the reaction CH3C(CH3)NCCH3* → CH3C(CH3)N* + CH3C* on Al-terminated NiAl(100)
functional: rev-vdW-DF2
remark: a structure isn't fully relaxed
C-N distance in the transition state (breaking bond): 1.84 Å
magnitude of the transition state's imaginary frequency (rigid slab): 353 cm-1
net Bader charge on the adsorbate in the transition state: -2.19 e
zero-point correction to the forward barrier: -0.08 eV

CH3N(CH3)CH2CHN(CH3)CH3(ads) → CH3N(CH3)CHCH2(ads) + N(CH3)2(ads) on NiSi(010) (Ni–Si termination, axis order b < a < c)
functional: rev-vdW-DF2
C-N distance in the transition state (breaking bond): 2.36 Å
magnitude of the transition state's imaginary frequency (rigid slab): 219 cm-1
net Bader charge on the adsorbate in the transition state: -1.08 e
zero-point correction to the forward barrier: -0.15 eV

CH2NH* dissociation into CH2* + NH* on the silicon-terminated (210) surface of HfSi (b < c < a setting)
functional: rev-vdW-DF2
C-N distance in the transition state (breaking bond): 2.07 Å
magnitude of the transition state's imaginary frequency (rigid slab): 555 cm-1
net Bader charge on the adsorbate in the transition state: -1.39 e
zero-point correction to the forward barrier: -0.14 eV

CH2CHCHN(CH2)CH2* → CH2NCH2* + CH2CHCH* on O-precovered, Si-terminated NiSi2(111) (7.8 O/nm²), in-plane cell area 1.15 nm²
functional: rev-vdW-DF2
remark: the layer has a lower arrangement that the search missed; the surface itself rearranges; counts from the reactant's rearranged layer; the search may have missed a lower arrangement of the layer; may include a further rebuilding of the surface
C-N distance in the transition state (breaking bond): 1.89 Å
magnitude of the transition state's imaginary frequency (rigid slab): 379 cm-1
net Bader charge on the adsorbate in the transition state: -2.29 e
zero-point correction to the forward barrier: -0.16 eV